{"compound": "clean NiAl(110)", "system": "surface Ni atom (bonded to 6 Al and 4 Ni, and to C of the adsorbate; 0.1 Å below the adsorbate-free surface's top heavy atom) beside intact adsorbed CF3COOH, areal coverage of 1.08 per square nanometer", "method": "r2SCAN ΔSCF on r2SCAN+rVV10 geometries", "remark": "its lab check passed, but had no case like this", "Ni 2p3/2 binding energy (referenced to the Fermi level, calibrated to one measured line) [eV]": 853.10, "Ni 2p3/2 relative binding energy (substrate line set to zero) [eV]": 0.23, "initial-state term of ΔE_B(Ni 2p3/2) relative to the substrate line [eV]": 0.28, "final-state (screening) contribution to the Ni 2p3/2 binding energy shift from the substrate line [eV]": -0.05}
{"compound": "H/Si(100)-(2×1) at one H per dimer atom", "system": "reaction HfCp2Cl2 → Hf(C5H5)2Cl* + Cl* (opening one of the surface's Si-Si bonds; HfCp2Cl2 = dichlorobis(cyclopentadienyl)hafnium), 10 Pa gas pressure, 1.18 nm² cell", "method": "transition-state theory on HSE06-D3(BJ)//r2SCAN+rVV10", "remark": "r2SCAN+rVV10 missed its lab check on sticking probabilities; a lower path may exist; the saddle may be that of another motion; with estimated vibrations", "log10 of the first-order rate constant for reaction of the adsorbed species, in s⁻¹, at 250 °C": -8.5}
{"compound": "dissociation of adsorbed CH2NH into CH2N* and H* on Al-terminated Al3Ta(110)", "method": "RPBE//rev-vdW-DF2", "forward barrier E_a,fwd, referenced to the adsorbed reactant [eV]": 1.35, "transition-state energy relative to the gas-phase reactant [eV]": 0.54}
{"compound": "vanadium–yttrium neutral-atom pair in isolation", "system": "for the lowest state found, signed by the polarity of the yttrium end", "method": "scalar-relativistic r2SCAN", "dipole moment function μ(R) at R = 0.25 Å [D]": 1.07, "dipole moment function μ(R) at R = 0.3 Å [D]": 1.55, "dipole moment function μ(R) at R = 0.35 Å [D]": 1.42, "dipole moment function μ(R) at R = 0.4 Å [D]": 1.32, "dipole moment function μ(R) at R = 0.45 Å [D]": 0.02, "dipole moment function μ(R) at R = 0.5 Å [D]": 1.98}